ZnHgSeTe in P3m1 / PET-MAD-S 1.6 (machine-learned potential) / K_0 47 GPa
Y4PbPTe2 in Imma / DFT-PBEsol / K_0 69 GPa
PtAgCu2Al6 in P3m1 / PET-OMat-S (machine-learned potential) / K_0 108 GPa
Cu₃Lu₃SeS₅ in P31m / PET-OMat-S (machine-learned potential) / K_0 78 GPa
Cd₄Pd₂CaSrSi₂ in C2 / PET-OMAD-S (machine-learned potential) / K_0 66 GPa
Ba4Zn2Al in R-3m / MACE-MPA-0 (machine-learned potential) / K_0 19 GPa
ZnY₃N in P4/mmm / SevenNet-0 (machine-learned potential) / K_0 62 GPa
WTiZr₂Si₄ in Pm / MACE-MPA-0 (machine-learned potential) / K_0 155 GPa
Nb₅Ta₄ in I4/mmm / PET-OMAD-S (machine-learned potential) / K_0 159 GPa
Zr₂Hf₂O in P4/mmm / SevenNet-0 (machine-learned potential) / K_0 148 GPa
Pt₂Nb₅ in I4/mmm / DFT-PBEsol / K_0 209 GPa
LaHfP2 in R-3m / DFT (r2SCAN) / K_0 110 GPa
IrSr₂H₅ in I4mm / DFT-PBEsol / K_0 46 GPa
Cd₂Pt₂Mg₃ in R-3m / PET-OMat-S (machine-learned potential) / K_0 79 GPa
CdAu₂SiS₂Se₂ in C2 / DFT (r2SCAN) / K_0 40 GPa
CeSeF in P6₃/mmc / SevenNet-l3i5 (machine-learned potential) / K_0 73 GPa